Crystal  Symmetry  Functional  Remark  Magnetic moment [μB per atom]
Fe7Co9  Pm-3m  r2SCAN  -  2.35
monoclinic Sr2Cd3I10  C2/m  HSE06+D3  -  0.00
scheelite-type KOsO4  -  HSE06  -  0.00
trigonal lithium borofluoride  P3_121  r2SCAN  -  0.00
YNbN2I2  C2/m  r²SCAN+D4  -  0.00
hexagonal BaPt6B4  P6/mmm  r2SCAN  -  0.00
tetragonal RaMgI4  I4_1/a  HSEsol  -  0.00
CsCr3O8  P-3m1  r²SCAN+U  -  0.00
Fe6NiRh  P4/mmm  r2SCAN  -  2.36
monoclinic TlBa2SbO6  C2/m  r2SCAN  -  0.00
trigonal Mn2Ni2Sb  P3m1  r2SCAN  -  1.80
orthorhombic Er7Ir2Po2  Imm2  r2SCAN  4f moments left out  0.00
orthorhombic PbBiOSF  Pnma  r²SCAN+rVV10  -  0.00
cubic GdRh6InB2  Fm-3m  r2SCAN  -  0.59
Cs2WO3Te  C2/m  PBEsol  -  0.00
Ba2PtAu2  P-3m1  PBE  -  0.00
tetragonal RbPdTe  P4/nmm  r²SCAN+rVV10  -  0.00
orthorhombic Ag3Pd5O12  Immm  r2SCAN  -  0.04
cubic Y2RuGa6  Fm-3m  PBE  -  0.00
rhombohedral Ag6V2O7  R-3  r2SCAN  -  0.00
monoclinic Ti2Ge3B2O13  C2  PBE  -  0.00
monoclinic Lu2ZrO3F4  Cm  r2SCAN  -  0.00
tetragonal ThNi4P2  P4_2/mnm  r2SCAN  the magnetic order is undecided  0.12
KFeNiAs2  Pmma  r2SCAN  -  0.00
monoclinic Sc4Fe2AlSi3  Cm  r2SCAN  -  0.02
monoclinic CuGa2Se3Br  Cm  r²SCAN+rVV10  -  0.00
Na5ReO6  C2/m  r2SCAN  -  0.00
cubic Nb3Ni4Sb4  P-43m  PBE  -  0.00
Rb2Se2O3  P-3m1  r2SCAN  -  0.00
ZrCl4  P2/c  r²SCAN+D4  -  0.00
tetragonal BiCuGa2Te2  I-4m2  HSE06  -  0.00
hexagonal Cr2VO7  P6_3  r²SCAN+U  the magnetic order is undecided  0.00